harmonic transition-state theory on optB88-vdW//rev-vdW-DF2 predicts that CH2OH* → HCHO* + H* on Ni/Si-terminated NiSi(111) (remark: the same calculation in rev-vdW-DF2 missed its lab check on barriers) has a log10 of the forward rate constant in s⁻¹ (200 °C) of 10.5, a log10 of the forward rate constant in s⁻¹ (300 °C) of 10.9, a log10 of the forward rate constant in s⁻¹ (400 °C) of 11.2 and a log10 of the backward rate constant in s⁻¹ (300 °C, per site at unit coverages) of 0.6.

harmonic transition-state theory on r2SCAN+rVV10//rev-vdW-DF2 gives adsorbed CoCl2 + adsorbed H → adsorbed CoCl + adsorbed HCl on Si-terminated CoSi2(111) (remark: the same calculation in rev-vdW-DF2 missed its lab check on barriers; the saddle is only one stage's, and another may be higher; DFT didn't follow the whole path) a log10 of the forward rate constant in s⁻¹ (200 °C, per site at unit coverages) of 0.4, a log10 of the forward rate constant in s⁻¹ (300 °C, per site at unit coverages) of 3.0, a log10 of the forward rate constant in s⁻¹ (400 °C, per site at unit coverages) of 4.8 and a log10 of the backward rate constant in s⁻¹ (300 °C, per site at unit coverages) of 13.1.

harmonic transition-state theory on RPBE//rev-vdW-DF2 predicts that the reaction Ru(EtCp)(dmpd)* → Ru(CH3C(CH)CHC(CH2)CH3)(EtCp)* + H* on Ru(0001) precovered with 7.5 O per nm² (1.59 nm² cell, dmpd: 2,4-dimethylpentadienyl) (remark: may be too fast, as any rise to the separated fragments isn't counted; the reactant is unbound in this method, so this means little) has a log10 of the forward rate constant in s⁻¹ (200 °C) of -0.9, a log10 of the forward rate constant in s⁻¹ (300 °C) of 1.5 and a log10 of the forward rate constant in s⁻¹ (400 °C) of 3.3.

harmonic transition-state theory on RPBE//rev-vdW-DF2 gives the reaction IrCp(CO)2* → Ir(CO)2* + (Cp)* on Al/Ir-terminated IrAl(110) (remark: DFT didn't follow the whole path) a log10 of the forward rate constant in s⁻¹ (200 °C) of 4.4, a log10 of the forward rate constant in s⁻¹ (300 °C) of 6.0, a log10 of the forward rate constant in s⁻¹ (400 °C) of 7.1, a log10 of the backward rate constant in s⁻¹ (300 °C, per site at unit coverages) of 4.0 and a log10 of the reaction probability per collision from the gas (300 °C) of -2.4.

harmonic transition-state theory on RPBE//rev-vdW-DF2 predicts that Cl loss from SiCl3OC(CH3)(CHC(CH3)(O))* to form SiCl2OC(CH3)(CHC(CH3)(O))* + Cl* on IrSi(011) (Si-terminated, axis convention b < a < c) (remark: a lower, chelated state may have been missed) has a log10 of the forward rate constant in s⁻¹ (200 °C) of 2.1, a log10 of the forward rate constant in s⁻¹ (300 °C) of 3.9 and a log10 of the forward rate constant in s⁻¹ (400 °C) of 5.1.

harmonic transition-state theory on r2SCAN+rVV10//rev-vdW-DF2 predicts that the reaction Rh(acac)(cod)* → Rh(cyclo[CH2CH2CHCHCH2CHCHCH])(acac)* + H* on Rh(111) precovered with 5.1 H per nm² (1.57 nm² cell, acac: acetylacetonate, cod: 1,5-cyclooctadiene) (remark: the same calculation in rev-vdW-DF2 missed its lab check on clean surfaces' barriers; the slab's lower magnetic state isn't used; may be too fast, as any rise to the separated fragments isn't counted) has a log10 of the forward rate constant in s⁻¹ (200 °C) of 5.3, a log10 of the forward rate constant in s⁻¹ (300 °C) of 6.6 and a log10 of the forward rate constant in s⁻¹ (400 °C) of 7.5.

harmonic transition-state theory on rev-vdW-DF2 predicts that the reaction iPr-dad* → CH3CH(CH3)NCHCNCH(CH3)CH3* + H* on Si-terminated NiSi2(111) (iPr-dad: 1,4-diisopropyl-1,4-diazabutadiene) (remark: this method missed its lab check on barriers) has a log10 of the forward rate constant in s⁻¹ (200 °C) of 2.0, a log10 of the forward rate constant in s⁻¹ (300 °C) of 4.0, a log10 of the forward rate constant in s⁻¹ (400 °C) of 5.3, a log10 of the backward rate constant in s⁻¹ (300 °C, per site at unit coverages) of 7.4 and a log10 of the reaction probability per collision from the gas (300 °C) of 0.0.

harmonic transition-state theory on rev-vdW-DF2 gives the reaction CH2CH(CH2)O* → CH2CH(CH)O* + H* on Mo(111) (remark: this method missed its lab check on barriers) a log10 of the forward rate constant in s⁻¹ (200 °C) of 6.8, a log10 of the forward rate constant in s⁻¹ (300 °C) of 7.8, a log10 of the forward rate constant in s⁻¹ (400 °C) of 8.6 and a log10 of the backward rate constant in s⁻¹ (300 °C, per site at unit coverages) of 4.8.